compound; symmetry; system; method; remark; result
amorphous phase of In-Ga-Zn-O with 4:2:3 cation stoichiometry; -; "O atom (neighbours Zn at 1.94 Å (which has 4 O), Ga at 2.06 Å (5 O), Zn at 2.12 Å (5 O), In at 2.30 Å (5 O); 3.25 Å from the defect) at an O vacancy (charge 0; the missing O was bonded to 3 In and 1 Zn; nearest metals In at 1.8 Å, Zn at 1.8 Å, In at 2.5 Å, In at 3.1 Å and Zn at 3.6 Å), broadened by 1 eV, energy scale aligned to the experimental peak of ZnO"; r2SCAN with half a core hole; "such values missed their lab check; a learned potential made the glass"; "photon energy at which the O K-edge absorption cross section first reaches 0.25 Mb 531.13 eV; center of mass of the O K-edge XAS spectrum between 528 and 548 eV 538.49 eV; energy of the 1st of 2 peaks in the oxygen K-edge X-ray absorption spectrum 534.4 eV; energy position of oxygen K-edge XANES peak 2 of 2 541.9 eV"
amorphous In-Ga-Zn oxide (In:Ga:Zn = 5:1:6); -; "O atom (bonded to 2 In and 1 Zn; 3.16 Å from the defect) at an O vacancy (charge +2; the missing O was bonded to 1 In, 1 Ga and 2 Zn; nearest metals Zn at 2.0 Å, Ga at 2.1 Å, In at 2.3 Å, Zn at 2.8 Å and Zn at 3.0 Å)"; HSE06 on r2SCAN geometries; "such values missed their lab check; a learned potential made the glass"; ¹⁷O NMR quadrupolar coupling parameter C_Q 5.40 MHz
HfO2 (polar orthorhombic Pca2₁) doped with Ca on 3.12% of the cation sublattice and charge-balanced by vacancies on 1.56% of O sites; -; (001) film, -3% biaxial strain, Hf31CaO63 SQS cell, single domain, axis 1 = long axis, axis 3 ∥ P (fluorite reference); GGA-PBEsol; not checked against measurements; "piezoelectric tensor element e31 -0.44 C/m²; piezoelectric tensor element e32 -1.57 C/m²; piezoelectric tensor element e15 0.08 C/m²; piezoelectric tensor element e24 0.82 C/m²"
OH-terminated amorphous SiO2 (4.1 OH nm⁻²); -; "reaction [C4H7O2]* + Hf(NMe2)4 → NMe2* + [C4H7O2]Hf(NMe2)3 (Hf(NMe2)4 = tetrakis(dimethylamido)hafnium) at a full inhibitor layer of butanoic acid (bound by nPrCOOH + OH* → C4H7O2* + H2O; 3.4 per nm²), slab cell with a surface area of 1.45 nm²"; HSE06-D3(BJ)//r2SCAN+rVV10; "not checked against measurements; one patch of a glass that a learned potential made; the slab has a lower form"; energy of the adsorbed products relative to the separated reactants -1.68 eV
baddeleyite-type HfO2; -; Ru_i defect, total magnetic moment 1 μB for q = +3 and 2 μB for q = +2; DD-r2SCAN; the spin is unsure; "(2+/3+) triple donor level above the valence band 2.12 eV; (2+/3+) triple donor level below the conduction band 4.46 eV"
rearrangement of adsorbed Ta(NH3)Br2 to adsorbed Ta(HBr)(NH2)Br on the N-terminated (10-11) surface of ε-TaN; -; -; rev-vdW-DF2; "a lower path, on which other bonds change too, may exist; the barrier may be too low, as DFT didn't follow the whole path"; "d(N–H) at the transition state for the bond being cleaved 2.34 angstrom; length of the forming Br-H bond in the transition state 1.45 angstrom; imaginary frequency of the transition state (magnitude, rigid slab) 269 cm^-1; transition-state net Bader charge of the adsorbate -0.11 e; zero-point energy correction to the forward activation energy -0.16 eV"
gas-phase ligand exchange IrCp(CO)2 + AlH3 → IrH(CO)2 + AlH2Cp; -; -; CCSD(T)//ωB97X-D3(BJ); not checked against measurements; enthalpy of reaction at 298 K 137.8 kJ mol⁻¹
substitution of NH3 for H2O in aqueous [Co(NH3)(H2O)5]²⁺ to form [Co(NH3)2(H2O)4]²⁺; -; -; r2SCAN-D4/SMD//B3LYP-D4 with 12 explicit outer waters; "the same calculation in ωB97M-V/SMD missed its lab check; the method's mean absolute error on like measurements is 1.9 log units"; common logarithm of the equilibrium binding constant at 25 °C 3.1
CaF2; Fm-3m; Si on Ca's site; HSE; -; full width at half maximum of the emission band at room temperature for hole capture at charge -1 0.91 eV
the aqueous cleavage of the Sn-O bond of Sn(OH)3-OIn(OH)2(H2O) (a cluster model of an oxide of In, Ga, Zn or Sn, such as IGZO or ITO) by H3PO4; -; 3 further explicit waters, etchant at 1 mol/L, an alternative to the lowest path found, a path on which the metal first binds the new group; ωB97M-V/SMD//B3LYP-D4; "this method missed its lab check; the metal has fewer neighbors than in many solids, so may react far more easily than its film; the metal may hold too few waters; ωB97M-V's barriers on metals are below measured ones; forms with a further bridge, which can be much lower, were left out"; maximum Gibbs energy rise from the reactants or any minimum to a later transition state at 25 °C 74.3 kJ mol⁻¹
the aqueous equilibrium [Cu(C4H4O6)(H2O)3] ⇌ [Cu(C4H3O6)(H2O)3]⁻ + H⁺; -; ligand, in any protonation state: L-tartrate; ωB97M-V/SMD//B3LYP-D4 with no outer waters and a literature proton hydration energy; "this method missed its lab check; the method's mean absolute error on like measurements is 4.1 log units"; "−log₁₀ K_a (T = 25 °C) 7.5; standard Gibbs free energy of reaction at 25 °C 42.9 kJ mol⁻¹"
the reaction HCN* → CH* + N* on Si/Ti-terminated C54-TiSi2(131) (axes a < b < c); -; -; harmonic transition-state theory on rev-vdW-DF2; this method missed its lab check on barriers; "base-10 logarithm of the per-site reverse rate constant in s⁻¹ at 300 °C and unit coverages -2.3; log10 of the reaction probability per gas-surface collision at 300 °C 0.0"
gas-phase dissociative electron attachment e⁻ + Mn(MeCp)(CO) → Mn(CO) + MeCp⁻; -; -; r2SCAN-D4//ωB97X-D3(BJ); "not checked against measurements; a ligand is only loosely held, with no true bond"; 0 K thermochemical limit for the reaction 2.33 eV
transition state of the gas-phase ligand exchange TaBr5 + SiH3N(CH3)2 → Ta(N(CH3)2)Br4 + SiH3Br; -; singlet reaction channel; ωB97X-D3(BJ); -; "absolute frequency of the imaginary mode 144 cm^-1; Hirshfeld charge of the first reactant fragment 0.04 e"
Hf2Si2O5N2 with an amorphous structure; -; reaction Si-N + H2O → Si-OH + H-N of one molecule with one Si-N bond, one 1.69 Å bond picked for low TS energy, with 3 O and 1 N on the attacked Si and 1 Si and 3 Hf on the leaving N, whose other bonds make 95°, 97° and 138° with the reacting bond; r2SCAN+rVV10; "barely checked against measurements; a learned potential made the glass; other bonds change too; probably about 0.2 eV too low, to judge by coupled cluster on molecules; the search is unsure in glasses with a metal; includes the molecule's move from another atom, where it may react more easily; the attacked bond doesn't fully break"; barrier to reaction from the molecule's energetically most favourable state beside the bond 0.81 eV
a-SiCN:H with 21 at.% H (modeled as Si46N32C26H28); -; reaction Si-C + H2O → Si-OH + H-C of one molecule with one Si-C bond, at one 1.92 Å Si–C linkage selected for a low-energy saddle point, target Si bonded to 2 N and 2 C, leaving C to 1 H and 3 Si, with Si–C–X angles of 84°, 111° and 113°; r2SCAN+rVV10; "barely checked against measurements; the glass is a bond-switching model; other bonds change too; this glass's gap and easiest reactions may be those of defects; probably about 0.2 eV too low, to judge by coupled cluster on molecules; the highest of 2 saddles; a higher saddle may lie on the way; counted from a lower form of the glass"; TS energy (relative to the isolated molecule and bare glass) 0.45 eV